- α-Al2O3 (R-3c), Rh on Al's site, charge -3, spin 1/2, about C1 symmetry, nucleus: O with 3 Al at 1.77 to 1.87 Å and 1 Rh at 2.06 Å, 2.06 Å from the atom with the most spin: HSE06 hybrid DFT (remark: this charge is never the stable one) ¹⁷O hyperfine coupling (A_xx + A_yy + A_zz)/3 -2.65 MHz, anisotropic part b of the ¹⁷O hyperfine interaction (A∥ = a_iso + 2b) -4.29 MHz, eQV_zz/h at the ¹⁷O nucleus -1.72 MHz, asymmetry of the EFG tensor 0.32, Voronoi atomic spin population ρ 0.026 electrons, integrated p spin density inside the atomic PAW sphere 0.010 electrons
- monoclinic zirconium dioxide, Pd_Zr, charge -1, spin 1/2, about C1 symmetry, nucleus: O with 1 Pd at 1.97 Å and 2 Zr at 2.03 to 2.13 Å, 1.97 Å from the atom with the most spin: DD-PBE0 on HSE06 geometries ¹⁷O hyperfine coupling (A_xx + A_yy + A_zz)/3 -13.0 MHz, anisotropic part b of the ¹⁷O hyperfine interaction (A∥ = a_iso + 2b) -3.57 MHz, eQV_zz/h at the ¹⁷O nucleus -5.88 MHz, Voronoi atomic spin population ρ 0.018 electrons
- HfZrO4 (Pc), Al on Hf's site next to La on Hf's site, polar orthorhombic phase, Hf and Zr in alternate (001) planes, charge -1, spin 1/2, about C1 symmetry, nucleus: O with 2 Hf at 2.05 to 2.13 Å and 1 Zr at 2.17 Å, 4.86 Å from the atom with the most spin: PBEsol on HSE06 geometries (remark: this charge is never the stable one) ¹⁷O hyperfine coupling (A_xx + A_yy + A_zz)/3 -3.30 MHz, anisotropic part b of the ¹⁷O hyperfine interaction (A∥ = a_iso + 2b) -5.97 MHz, eQV_zz/h at the ¹⁷O nucleus 0.83 MHz, Voronoi atomic spin population ρ 0.037 electrons
- monoclinic hafnia, Y_Hf-Sn_Hf complex, charge +1, spin 1, about C1 symmetry, nucleus: O with 1 Sn at 2.01 Å, 1 Hf at 2.10 Å, 1 O at 2.25 Å and 1 Y at 2.38 Å, 3.02 Å from the atom with the most spin: r2SCAN on HSE06 geometries (remark: in a test radical the isotropic part was over 25% off the all-electron value) ¹⁷O hyperfine coupling (A_xx + A_yy + A_zz)/3 -27.7 MHz, anisotropic part b of the ¹⁷O hyperfine interaction (A∥ = a_iso + 2b) -26.8 MHz